formula & space group & system & functional & result & observed \\
\hline
Ti$_{2}$CN & No. 123 & - & SevenNet-0 (machine-learned potential) & lowest q = 0 optical phonon frequency ν$_{opt}$ (minus sign if imaginary) 197.6 1/cm & - \\
PtAl2 & I4/mmm & -1% biaxial strain in the (001) plane & PET-OMat-S (machine-learned potential) & lowest q = 0 optical phonon frequency ν$_{opt}$ (minus sign if imaginary) 157.0 1/cm & - \\
rhombohedral perovskite AlBiO$_{3}$ & - & - & GGA-PBEsol & lowest q = 0 optical phonon frequency ν$_{opt}$ (minus sign if imaginary) 83.72 1/cm; relative permittivity ε$_{r}$ (electronic contribution, averaged over directions) 6.233 & - \\
SnS$_{2}$ & - & sheet, uniaxial strain ε$_{xx}$ = +4%, x ∥ shortest lattice vector & MACE-MPA-0 (machine-learned potential) & lowest q = 0 optical phonon frequency ν$_{opt}$ (minus sign if imaginary) 190.5 1/cm & - \\
CuSbS2 & R-3m & - & PET-OMAD-S (machine-learned potential) & lowest q = 0 optical phonon frequency ν$_{opt}$ (minus sign if imaginary) 51.37 1/cm & - \\
CSi3 & P21/m & - & r²SCAN & lowest q = 0 optical phonon frequency ν$_{opt}$ (minus sign if imaginary) -582.6 1/cm & - \\
perovskite MgKF$_{3}$ & - & - & r²SCAN+D3(BJ)-ATM & lowest q = 0 optical phonon frequency ν$_{opt}$ (minus sign if imaginary) 164.4 1/cm; relative permittivity ε$_{r}$ (electronic contribution, averaged over directions) 2.030; orientationally averaged refractive index in the long-wavelength limit 1.425; birefringence n$_{∥}$ − n$_{⊥}$ relative to the optic axis 0.000 & electronic permittivity 2.04 (cubic perovskite), refractive index 1.404 (at 632.8 nm) \\
LiBO2 & P21/c & -1.5% uniaxial strain along [001] & GGA-PBEsol & lowest q = 0 optical phonon frequency ν$_{opt}$ (minus sign if imaginary) 102.3 1/cm; relative permittivity ε$_{r}$ (electronic contribution, averaged over directions) 2.680; orientationally averaged refractive index in the long-wavelength limit 1.637 & - \\
CuAl3 & C2/m & +1.2% uniaxial strain along [100] & MACE-MPA-0 (machine-learned potential) & lowest q = 0 optical phonon frequency ν$_{opt}$ (minus sign if imaginary) 68.12 1/cm & - \\
InCuAg$_{2}$ & No. 156 & - & PET-MAD-S 1.6 (machine-learned potential) & lowest q = 0 optical phonon frequency ν$_{opt}$ (minus sign if imaginary) 34.60 1/cm & - \\
NiAs-type MnSe & - & -1% [1$\bar{1}$00] uniaxial strain & GGA-PBE & lowest q = 0 optical phonon frequency ν$_{opt}$ (minus sign if imaginary) 81.26 1/cm & - \\
Pb2TiFeO6 & P4/mmm & - & PET-OMat-S (machine-learned potential) & lowest q = 0 optical phonon frequency ν$_{opt}$ (minus sign if imaginary) -143.1 1/cm & - \\
SrLi$_{4}$Se$_{2}$I$_{2}$ & No. 123 & - & PET-OMAD-S (machine-learned potential) & lowest q = 0 optical phonon frequency ν$_{opt}$ (minus sign if imaginary) 22.93 1/cm & - \\
Zr$_{2}$PbSnO$_{6}$ & No. 123 & - & MACE-MPA-0 (machine-learned potential) & lowest q = 0 optical phonon frequency ν$_{opt}$ (minus sign if imaginary) -170.7 1/cm & - \\
YAlO$_{3}$ & No. 156 & at p = 6 GPa & GGA-PBEsol & lowest q = 0 optical phonon frequency ν$_{opt}$ (minus sign if imaginary) 153.7 1/cm & - \\
Al$_{8}$Cu$_{3}$Co & No. 5 & - & SevenNet-0 (machine-learned potential) & lowest q = 0 optical phonon frequency ν$_{opt}$ (minus sign if imaginary) 44.43 1/cm & - \\